DFT results

w-Ga0.75Sc0.25N:La with La at 4.17% of cation sites, cell and ions relaxed to zero stress, single Ga34Sc12La2N48 SQS cell by r²SCAN+rVV10 (remark: not checked against measurements) => electromechanical coupling kt² 8.1 %
a-SiO2 with a surface OH coverage of 4.1 per nm², reaction O-[C3H9Si]* + Mo(NtBu)2(NMe2)2 → O-Mo(NtBu)2(NMe2)* + [C3H9Si]NMe2 (Mo(NtBu)2(NMe2)2 = bis(tert-butylimido)bis(dimethylamido)molybdenum) at a full inhibitor layer of (dimethylamino)trimethylsilane (bound by SiMe3(NMe2) + H* → SiC3H9* + C2H7N; 2.8 per nm²), 1.45 nm² periodic slab, gas held at 10 Pa by transition-state theory on optB88-vdW//r²SCAN+rVV10 (remark: not checked against measurements; from a constrained structure, not a true saddle; one patch of a glass that a learned potential made; the slab has a lower form; with estimated vibrations) => log10 of the net rate per site in s⁻¹, ignoring competing reactions (150 °C) -26.8, log10 of the net rate per site in s⁻¹, ignoring competing reactions (250 °C) -23.2, log10 of the net rate per site in s⁻¹, ignoring competing reactions (350 °C) -20.8
bare Cu(111), inhibitor layer of acetone (bound by acetone → C3H5O* + ½ H2), 1.48 nm² cell by r²SCAN+rVV10 (remark: this method missed its lab check on layers' densities and losses) => reaction energy per added molecule (from 0 to 0.7 per nm²) -0.28 eV, reaction energy per added molecule (from 0.7 to 1.3 per nm²) -0.24 eV, reaction energy per added molecule (from 1.3 to 2 per nm²) -0.24 eV, reaction energy per added molecule (from 2 to 2.7 per nm²) -0.20 eV, reaction energy per added molecule (from 2.7 to 3.4 per nm²) -0.20 eV, reaction energy per added molecule (from 3.4 to 4 per nm²) -0.07 eV
Pt(MeCp)Me3 adsorbed on bare Ge(100), with buckled dimers (p(2×2)), coverage 0.78 × 10¹⁴ cm⁻², molecular state by RPBE-D3//r²SCAN+rVV10 (remark: the same calculation in r2SCAN+rVV10 missed its lab check; partly dissociated, with a bond stretched by over 18%; at best metastable, as a reacted form is lower in r2SCAN+rVV10) => adsorption energy (negative if bound) -1.26 eV
hydroxylated monoclinic ZrO2(-111), with 4.5 bridging OH per nm², after replacing 4.5 OH per nm² by Cl, in-plane supercell area: 1.33 nm2 by r²SCAN+rVV10 => mean Bader charge before the modification (surface Zr bonded to 1 Cl of the added atoms) 2.67 e, mean Bader charge after the modification (surface Zr bonded to 1 Cl of the added atoms) 2.64 e, mean length of the intact back bonds to O before the modification (surface Zr bonded to 1 Cl of the added atoms) 2.169 Å, mean length of the intact back bonds to O after the modification (surface Zr bonded to 1 Cl of the added atoms) 2.158 Å
bare W(110) versus amorphous SiO2 with 4.1 OH per nm², initial uptake of trichloro(cyclopentadienyl)hafnium after the inhibitor acetylacetone (enol) (100 Pa; a full layer wherever it stays), precursor at 10 Pa by transition-state theory on r²SCAN+rVV10 (no better than guessing on published processes) (remark: this method missed its lab check on sticking probabilities; first steps on ideal surfaces, not a film's selectivity; one patch of a glass that a learned potential made; the limits are for a further step that takes 1 s or no time; the slab has a lower form; this approach missed its lab check on selectivity; uptake on SiO2 may be too low; uptake on W(110) is rough) => lower limit of log10 of the uptake rate on W(110) over that on SiO2 (150 °C) -21.2, lower limit of log10 of the uptake rate on W(110) over that on SiO2 (250 °C) -17.7, lower limit of log10 of the uptake rate on W(110) over that on SiO2 (350 °C) -16.8, upper limit of log10 of the uptake rate on W(110) over that on SiO2 (150 °C) -19.2, upper limit of log10 of the uptake rate on W(110) over that on SiO2 (250 °C) -15.4, upper limit of log10 of the uptake rate on W(110) over that on SiO2 (350 °C) -12.8
As in place of one Si atom 5.4 Å below the Si-terminated C49-TiSi2(021) surface, axes a < c < b by r²SCAN+rVV10 on rescaled rev-vdW-DF2 geometries (remark: the same calculation in rev-vdW-DF2 missed its lab check on pure metals; the real surface would probably be partly covered by its own adatoms) => substitution energy (As taken from gaseous AsH3 minus 3/2 H2, Si returned to solid Si) -0.39 eV
gas-phase proton-transfer reaction WO2Cl2 + HCOOH → WO2(HCOO)Cl + HCl by transition-state theory with Eckart tunneling on CCSD(T)//ωB97X-D3(BJ) (remark: the same calculation in ωB97M-V missed its lab check on rates; a lower saddle may exist; its basis overbinds saddles with such heavy atoms, so the barrier is probably too low) => log10 of the rate constant in cm³ molecule⁻¹ s⁻¹ (100 °C, high-pressure limit) -18.4, log10 of the rate constant in cm³ molecule⁻¹ s⁻¹ (200 °C, high-pressure limit) -17.5, log10 of the rate constant in cm³ molecule⁻¹ s⁻¹ (300 °C, high-pressure limit) -16.9, log10 of the rate constant in cm³ molecule⁻¹ s⁻¹ (400 °C, high-pressure limit) -16.4
HfF4(100) surface, ligand transfer F* + BCl3 → Cl* + BFCl2, which hands Cl to a top Hf atom (originally bonded to 6 F), in-plane supercell area: 1.52 nm2 by transition-state theory on RPBE//r²SCAN+rVV10 (remark: r2SCAN+rVV10 missed its lab check on barriers) => log10 of the rate of crossing the barrier in s⁻¹ (from the gas at 1 Torr, per free site, 150 °C) -7.7, log10 of the rate of crossing the barrier in s⁻¹ (from the gas at 1 Torr, per free site, 250 °C) -6.1, log10 of the rate of crossing the barrier in s⁻¹ (from the gas at 1 Torr, per free site, 350 °C) -4.9
antipolar orthorhombic (Pbca) Hf0.5Zr0.5O2 with Sc on 6.25% of the cation sites and compensating vacancies on 1.56% of the O sites, clamped to the polar phase's (001) plane at +3% biaxial strain, in its own lowest orientation, one quasi-random Hf15Zr15Sc2O63 cell by r²SCAN+rVV10 (remark: not checked against measurements) => energy relative to the polar Pca21 film -29.3 meV per formula unit
gas-phase reaction Zr(N(CH3)2)4 + cyclo[OSiH2OSiH2] → Zr(OSiH2OSiH2N(CH3)2)(N(CH3)2)3, second reactant: a molecular model of a siloxane ring of two Si; surface modeled: silica by ωB97X-D3(BJ) (remark: the new group bends back onto the metal, which a surface may not allow) => reaction entropy at 298 K and 1 bar -189.3 J/(mol K), zero-point contribution to the reaction enthalpy 11.3 kJ/mol
amorphous In-Ga-Zn-O (In:Ga:Zn = 2:2:1), O atom (bonded to 2 In, 1 Ga and 1 Zn; 3.96 Å from the defect) at interstitial H (charge -1; as H on metal; nearest metals Ga at 1.7 Å, Zn at 1.8 Å, Zn at 2.7 Å, Ga at 3.0 Å and Ga at 3.1 Å) by HSE06 on r²SCAN geometries (remark: such values missed their lab check; a learned potential made the glass; usually not the lowest form at this charge) => quadrupole coupling C_Q of ¹⁷O 1.59 MHz
MFM capacitor at V = 0 (film: Pca21 Hf0.5Zr0.5O2 (001), both electrodes: TiN (111) with Ti termination), 8 cation planes thick, ordered alloy, rock-salt TiN strained to fit the film, abrupt single-domain model, polarization counted from cubic fluorite, with 1 O added for each outermost cation at its top interface, polarized toward the top interface by TASK on r²SCAN+rVV10 geometries (remark: not checked against measurements; a band edge is near the Fermi level in r2SCAN+rVV10, so carriers may spill into the film) => out-of-plane electric field in the film (negative if it opposes the polarization) -4.2 MV/cm
gaseous MoCl3(PMe3), name: trichloro(trimethylphosphine)molybdenum by B2GP-PLYP-D3(BJ)//ωB97X-D3(BJ) (remark: a ground state's spin is unsure) => electronic energy of the doublet relative to the quartet 0.04 eV
gas-phase reaction SiH3(NEt2) → SiH2(NEt2) + H by CCSD(T)//PBE0-D3(BJ) => bond dissociation enthalpy at 298 K 372.1 kJ/mol
Cu_2 cluster on monolayer WSe2, unreacted with the surface by rev-vdW-DF2 (remark: the same calculation in r2SCAN+rVV10 missed its lab check) => energy of the heaped or upright form less the flat-lying form -0.19 eV